{"compound": "CaEu2Ag2", "space_group": "Cmmm", "system": "(010) surface", "method": "RPBE", "RPBE E_ads(N2, molecular) [eV]": -2.03}
{"compound": "Sc2Co3Ge", "space_group": "P63/mmc", "method": "DFT-r2SCAN", "incompressibility [GPa]": 132}